Calculated properties

HSE06 ΔSCF on r²SCAN+rVV10 geometries run on (0001)-oriented α-Al2O3 with its surface hydroxylated to 15.3 bridging OH per nm², F atom (in F4P; bonded to P; F-P 1.59 Å; one of 2 alike) of reacted PF5 (split into F4HOP (with OH from the slab, with no bond to the surface) and F (on Al)), surface coverage 0.73 nm⁻² (remark: its lab check passed, but had no case like this; other products may be lower) finished: core-level F 1s binding energy (from the vacuum level of the adsorbate-free surface, calibrated to one measured line) = 691.47 eV